Simulation summary

* Ti5CN4 [C2/m], neutral N vacancy (site 1 of 2), 30-atom cell, from the pure elements: PBEsol ΔE_f 2.83 eV